At the r²SCAN+rVV10 level, rhombohedral CdGe3Se4 in No. 160 shows a ρ of 5.81 g/cm³, an energy relative to competing phases of 419 meV/atom, a cohesive energy of 2.98 eV atom⁻¹ and a total DOS at the Fermi energy of 0.25 per eV per atom.

According to DFT (PBEsol), orthorhombic ZrSn3O8 in No. 18 has a ρ of 6.60 g/cm³ and an energy relative to competing phases of 39 meV/atom.

Experiment gives Sc2O3 (Ia-3) a cohesive energy of 7.07 eV per atom (heats of formation). Experiment gives Sc2O3 (body-centred cubic, Ia-3) a density of 3.864 g/cm³. According to r2SCAN meta-GGA, cubic Sc2O3 in Ia-3 (no spin) has a ρ of 3.85 g/cm³ and a cohesive energy of 7.17 eV atom⁻¹.

When Gd2O3 (cubic D5_3, Ia-3) is measured, the density is 7.407 g/cm³. At the BEEF-vdW level, monoclinic gadolinia (Gd2O3) in No. 11 shows a ρ of 8.00 g/cm³ and an energy relative to competing phases of 97 meV/atom.